Computed values

formula & symmetry & functional & remark & formation enthalpy [eV/atom] \\
\hline
CaIrMnSi2 & I-4m2 & N12 & - & -0.73 \\
KAuSe & Cmcm & WC & doubtful: it includes the strain energy of another functional's geometry & -0.67 \\
Au-Ag-Cu-In compound Au$_{2}$AgCuIn$_{2}$ & No. 5 & MACE-MPA-0 (machine-learned potential) & - & -0.07 \\
barium lanthanum neodymium nitride (Ba$_{4}$LaNd$_{3}$N$_{4}$) & No. 107 & DFT-PBEsol & - & -0.80 \\
In2Al3P4Sb & R3m & mBEEF & doubtful: it includes the strain energy of another functional's geometry & -0.43 \\
Pt-Cu-Al compound PtCu$_{2}$Al & No. 10 & PET-OMAD-S (machine-learned potential) & - & -0.42 \\
magnesium copper tin telluride (MgCu$_{2}$SnTe$_{4}$) & No. 111 & PET-OMat-S (machine-learned potential) & - & -0.32 \\
half-Heusler SnIrNb & - & SCAN & doubtful: it includes the strain energy of another functional's geometry & -0.77 \\
NbBaNO$_{2}$ & No. 99 & DFT-PBEsol & - & -2.35 \\
Ti-Ag-In compound TiAg$_{2}$In & No. 216 & DFT-PBEsol & - & -0.02 \\
BeNa$_{2}$GeSeS$_{3}$ & No. 1 & DFT-PBEsol & - & -0.87 \\
potassium gallium telluride (KGaTe$_{2}$) & No. 140 & DFT-PBEsol & - & -0.67 \\
ZrSi2-type hafnium digermanide & - & DFT-HSE06 & - & -0.51 \\
K3LuTa2O8 & P-3m1 & DFT-PBEsol & - & -2.69 \\
lanthanum rhodium silicide (LaRhSi) & No. 129 & BEEF-vdW & - & -0.92 \\
gold gallium aluminum oxide (Au$_{2}$GaAlO$_{4}$) & No. 187 & DFT-PBEsol & - & -1.57 \\